Simulation summary

Task: estimate the r²SCAN with spin–orbit coupling result for TlC3H2S (P-1).
Answer: thermoelectric power of the undoped crystal along its lowest-resistivity direction at 900 K -1009 μV K⁻¹, Seebeck coeff. (intrinsic, 2nd most conductive direction, 900 K) 611 μV K⁻¹ and Seebeck coefficient S of the undoped material at 900 K along the principal axis of lowest conductivity -316 μV K⁻¹

Task: estimate the HSE06 with spin–orbit coupling result for zinc indium telluride (ZnIn2Te4) (P-42m).
Answer: a-axis Seebeck coefficient αa (undoped, T = 600 K) -456 μV K⁻¹, a-axis Seebeck coefficient αa (undoped, T = 900 K) -366 μV K⁻¹, c-axis Seebeck coefficient αc (undoped, T = 600 K) -648 μV K⁻¹ and c-axis Seebeck coefficient αc (undoped, T = 900 K) -437 μV K⁻¹

Task: estimate the r²SCAN with spin–orbit coupling result for BaLa2TiN4 (Cmcm) (remark: The undoped crystal's own electrons and holes change the coefficient by 10 μV/K or more up to 10¹⁸ per cm³ at 900 K, and the second set's often at heavier doping and lower temperature too. Those values hang on the gap, and on giving electrons and holes the same relaxation time. r2SCAN usually makes a gap too narrow. HSE06 gives these bands a gap of 1.95 eV).
Answer: a-axis Seebeck coefficient αa (undoped, T = 900 K) -398 μV K⁻¹, intrinsic Seebeck coefficient along the b axis at 900 K -839 μV K⁻¹ and c-axis Seebeck coefficient αc (undoped, T = 900 K) -838 μV K⁻¹

Task: estimate the HSE06 with spin–orbit coupling result for BaGe2Li (Pnma).
Answer: a-axis Seebeck coefficient αa (undoped, T = 300 K) 4 μV K⁻¹, a-axis Seebeck coefficient αa (undoped, T = 600 K) 8 μV K⁻¹, a-axis Seebeck coefficient αa (undoped, T = 900 K) 12 μV K⁻¹, intrinsic Seebeck coefficient along the b axis at 300 K -2 μV K⁻¹, intrinsic Seebeck coefficient along the b axis at 600 K -4 μV K⁻¹ and intrinsic Seebeck coefficient along the b axis at 900 K -5 μV K⁻¹